First-principles data

gas-phase dissociative electron attachment e⁻ + RuH(hfac)(CO)2 → RuH(CO)2 + hfac⁻, hfac: hexafluoroacetylacetonato | PBE0-D3(BJ)//ωB97X-D3(BJ) (remark: not checked against measurements) | thermochemical threshold at 0 K 0.74 eV
Cl adsorbed on Si-terminated Mo3Si(110), Cl areal density 1.5 nm⁻², minimum-energy site | BEEF-vdW on rescaled rev-vdW-DF2 geometries (remark: the same calculation in rev-vdW-DF2 missed its lab check on pure metals) | binding energy of Cl with respect to gaseous HCl less half a H2 molecule, negative if exothermic -0.90 eV
defect complex of an oxygen vacancy and an added chlorine atom near the a-HfO2/a-SiO2 heterointerface, 0.3 Å from interface 1 on the amorphous HfO2 side | TASK (remark: one site in one model; a metastable level in HSE06; the same calculation in HSE06 missed its lab check) | trap energy ET − EV for the +1/0 transition, with respect to the a-HfO2 valence band 4.72 eV | trap energy ET − EV for the 0/-1 transition, with respect to the a-HfO2 valence band 2.14 eV
O diffusion in bulk bcc W | r2SCAN (remark: this method missed its lab check) | Q (formation + migration) 0.17 eV
a free-standing (-111) film of 5 cation layers cut from monoclinic (P21/c) ZrO2, with 6 H2O taken up on each face per 44 Å² cell | r²SCAN+rVV10 (remark: the same calculation in HSE06 missed its lab check; some molecules are loosely bound and turn easily; sensitive to the arrangement of H; the k-mesh can miss a band edge) | ionization energy from the bulk VBM averaged over both surfaces 5.63 eV
the aqueous cleavage of the Ge-Si bond of GeH2(OH)-SiH3 (a cluster model of SiGe) by NH2O⁻, 3 further explicit waters, etchant at 1 mol/L, associative path | LC-ωPBE-D3(BJ)/SMD//B3LYP-D4 (remark: this method missed its lab check) | Gibbs energy change ΔG for forming the prereaction complex from the separated reactants at 25 °C 11.9 kJ/mol | free energy of TS1 (Ge–O formation with H transfer) relative to the isolated reactants at 25 °C 24.8 kJ/mol | Gibbs energy change from the separated reactants to the first intermediate (adduct) at 25 °C 11.1 kJ/mol | free energy of the second transition state (Ge–Si bond breaking) relative to the isolated reactants at 25 °C 97.2 kJ/mol | Gibbs free energy of the second intermediate (bond cleaved, new group on the central atom) relative to the separated reactants at 25 °C 84.7 kJ/mol | ΔG‡ for H transfer via TS3 measured from the separated reactants at 25 °C 94.3 kJ/mol
Σ3 (112)/[1-10] STGB in NiAl crystallising in the CsCl type, loading along the GB normal at 0 K, no Poisson relaxation, 44-site bicrystal cell, narrowest dimension 4.0 Å, GB separation 13 Å, cutoff 450 eV, strain from clean bicrystal length L0, σ > 0 in tension | PBEsol (remark: not fully relaxed) | normal component of stress at 18% extension 14.7 GPa
MgO (space group No. 225), iron substituting for magnesium, net magnetization 4 μB (q = +2), 5 μB (q = +1) | HSE06 (remark: such values missed their lab check) | effective phonon frequency ħΩ for charge state +2 in the +2/+1 configuration coordinate diagram 57 meV | reorganization energy in charge state +1, from the optimized geometry of charge state +2 1.49 eV | SHR in charge state +1, from the geometry of charge state +2 23 | effective phonon frequency ħΩ for charge state +1 in the +2/+1 configuration coordinate diagram 59 meV | 0 K emission peak width (FWHM) for capture of a CBM electron by the +2 charge state 0.80 eV
zinc-blende GaP (space group F-43m), Sn on P's site, in its lowest form at each charge | r2SCAN (remark: not checked against measurements) | acceptor ionization energy (0/-) 0.35 eV | d(ET − EV)/dp, 0/-1 level -1 meV/GPa | pressure coefficient of the energy separation from the (0/-1) level up to the CBM -18 meV/GPa
reaction NH* → H* + N* on Al/Cu-terminated θ-CuAl2(101) | rev-vdW-DF2 (remark: this method missed its lab check) | forward activation barrier from the adsorbed reactant 1.30 eV
2H-WS2 (space group P63/mmc), C on S's site next to C on S's site, 2H polytype, at the measured lattice, charge -2, D3h symmetry, atom: one of the defect's two C, with 1 C and 3 W as neighbours | r2SCAN | Einstein frequency along the stiffest axis (all other atoms fixed) 718 cm^-1 | middle principal Einstein frequency of the atom with the rest of the lattice held fixed 713 cm^-1 | lowest principal Einstein frequency of the atom with the rest of the lattice held fixed 569 cm^-1
initially bare Al(110), then modified (added Cl: 6.7 per nm²), recoil ejection of Cl from the surface, kick along the outward normal to the Cl atom, which has 1 Cl-Al bond to the surface and is outermost, 0.90 nm² cell at 0 K | r2SCAN | d(Cl–Al) for the bond to the surface before the kick 2.15 Å | q(Cl) of the kicked atom (Bader partitioning, before recoil) -0.81 e | average net atomic charge (Bader) per Al atom bonded to it before the recoil is applied 0.77 e
[Fe(C5H7O2)(OH)(H2O)2]⁰(aq), distorted trigonal bipyramidal, quintet, ligand bound by 2 carbonyl O; ligand, in any protonation state: acetylacetonate | ωB97M-V/SMD//B3LYP-D4 with no outer waters | HOMO eigenvalue -8.032 eV | LUMO level (possibly a diffuse orbital) 0.632 eV | implicit solvation energy -132.0 kJ/mol | dipole moment 8.39 D
bare Mo(110) surface, surface Mo atom (bonded to 10 Mo, and to N of the adsorbate; 0.2 Å above the adsorbate-free surface's top heavy atom; one of 3 alike) beside intact adsorbed Ta(NtBu)(NEt2)3, surface concentration Γ = 0.65 nm⁻² | r²SCAN+rVV10 | minimum Mo–Mo bond length 2.63 Å | upper end of the Mo–Mo bond-length range 3.25 Å | interatomic distance of the Mo-N bond (substrate to adsorbate) 2.21 Å
rock-salt PbSe (space group No. 225), carbon substituting for selenium, chemical potentials referenced to the elemental phases | HSE06 (remark: not checked against measurements) | energy of defect formation with the Fermi level at the gap centre 5.64 eV | q minimizing the formation energy E_f(q) at EF = Eg/2 above the VBM -2 e | formation energy at the VBM for charge state -2 6.36 eV
amorphous Ta40W35Si25 with one added La atom, initially placed in the largest voids and relaxed, averaged over sites | PBEsol on r²SCAN geometries (remark: the same calculation in r2SCAN missed its lab check; a learned potential made the glass; the glass settled further at some sites; single hops understate the barrier to diffusion) | energy barrier of the most facile single hop 3.06 eV | transition-state solution energy for the easiest hop, relative to bulk lanthanum 5.98 eV
near-interfacial H_i defect in an a-HfO2/a-Al2O3 stack, 1.1 Å from interface 1 in a-Al2O3, bonded to 1 O for q = +1 and to 1 Al + 1 Hf for q = -1 | HSE06 (remark: one site in one model; a metastable level; this method missed its lab check; includes rebonding) | vertical charge transition level above the VBM of amorphous HfO2 (charge 0 → -1) 4.53 eV | reorganisation energy released in charge state -1 after vertical charge transition from 0 2.51 eV | vertical charge transition level above the VBM of amorphous HfO2 (charge -1 → 0) 0.16 eV | reorganisation energy released in charge state 0 after vertical charge transition from -1 1.87 eV | offset ΔQ of the potential energy minima in the configuration coordinate diagram, 0/-1 5.6 amu^½ Å
gaseous GaMe2Br, name: bromodimethylgallium | binary-encounter-Bethe (BEB) theory on G0W0 levels//ωB97X-D3(BJ) (remark: not checked against measurements) | rate coefficient for ionization by electron impact (Maxwell–Boltzmann distribution, k_BT_e = 2 eV) 4.1e-16 m³/s | rate coefficient for ionization by electron impact (Maxwell–Boltzmann distribution, k_BT_e = 3 eV) 3.3e-15 m³/s | rate coefficient for ionization by electron impact (Maxwell–Boltzmann distribution, k_BT_e = 5 eV) 2.1e-14 m³/s | rate coefficient for ionization by electron impact (Maxwell–Boltzmann distribution, k_BT_e = 10 eV) 1e-13 m³/s
solid Zr(C16H25NSi)(NMe2)2 (C16H25NSi has SMILES CC(C)(C)[N-][Si](C)(C)[c-]1cc2c(c1)C1CCC2C1), molecular crystal, space group Pbca, 8 formula units per primitive cell, an ordered model of a disordered crystal | r²SCAN-D4//rev-vdW-DF2 (remark: the same calculation in rev-vdW-DF2 missed its lab check on differences between like compounds) | ΔE_sub (static, no vibrations) 110.7 kJ/mol | enthalpy of sublimation at 298 K, estimated as the static sublimation energy minus 2RT 105.7 kJ/mol | D4 contribution to ΔE_sub (static) 79.9 kJ/mol
dissociation of adsorbed AlI3 into adsorbed AlI2 and I on PF3-precovered Al/Ir-terminated IrAl(110) (2.9 PF3/nm²), periodic surface cell of 1.02 square nanometres | r²SCAN+rVV10//rev-vdW-DF2 (remark: the same calculation in rev-vdW-DF2 missed its lab check on clean surfaces' barriers; an adsorbed state may be short-lived; the saddle has no imaginary mode on a rigid slab; the layer rearranges into a higher form than its reference, and a lower one may exist) | forward activation barrier from the adsorbed reactant 0.01 eV
bixbyite In2O3 (space group Ia-3), Ru on In's site, on the In site with 6 O neighbours at a mean 2.18 Å, net spin 3 μB at charge +2 and 2 μB at charge +1 | DD-r²SCAN (remark: such barriers missed their lab check, and real ones can be far lower) | electron capture barrier Eb (classical, CCD, initial charge state q = +2) 0.35 eV | Marcus barrier for electron capture in charge state +2 0.31 eV
amorphous In-Ga-Zn-O (In:Ga:Zn = 5:1:6), O atom (of those within 4 Å) whose 1s level changes most at an O vacancy (charge +2) | r²SCAN with half a core hole (remark: such values missed their lab check; a learned potential made the glass; some sites aren't minima in HSE06; some sites include a lasting rearrangement of the glass) | average shift in the center of gravity of the O K-edge absorption spectrum relative to the same atom without the defect (28 sites) -0.17 eV | shift of the intensity-weighted mean energy of the oxygen K-edge absorption from the same atom's defect-free value, minimum over 28 sites -0.69 eV | defect-induced shift of the O K-edge XAS centroid for the same atom (highest of 28 sites) 0.28 eV | SD (1σ) of the shift in O K-edge XANES centroid energy over 28 sites 0.26 eV | shift of the intensity-weighted mean energy of the oxygen K-edge absorption from the same atom's defect-free value, averaged across the 3 sites where the absorber is bound to 2 In and 1 Zn -0.27 eV | per-atom defect-induced shift of the O K-edge centroid, averaged over the 3 O sites coordinated by 4 In -0.15 eV
α-cristobalite SiO2(101) with 4.9 single silanols per nm², surface O atom (bonded to Si, and to Sb of the adsorbate; 0.4 Å below the adsorbate-free surface's top heavy atom) beside the adsorbed product of the step O-Sb(NMe2)2* + H2S → O-Sb(NMe2)(SH)* + HNMe2 (earlier: Sb(NMe2)3 binds at O-H and loses NMe2 as HNMe2), coverage 0.61 per nm² | r²SCAN on r²SCAN+rVV10 geometries (remark: the product may have lower forms; less sure, as electrons probably drifted into a level that the hole pulls down) | Bader charge of O with the core hole (hole charge included) -0.86 e
amorphous In-Ga-Zn-O (In:Ga:Zn = 10:1:1), O atom (bonded to 2 In, 1 Ga and 1 Zn; 3.88 Å from the defect) at interstitial H (charge -1; as H on metal; nearest metals In at 1.8 Å, Ga at 2.3 Å, In at 2.9 Å, In at 2.9 Å and In at 3.7 Å) | r2SCAN (remark: such values missed their lab check; a learned potential made the glass; usually not the lowest form at this charge) | electric quadrupole coupling constant C_Q of the O-17 nucleus -3.46 MHz | electric field gradient asymmetry parameter 0.44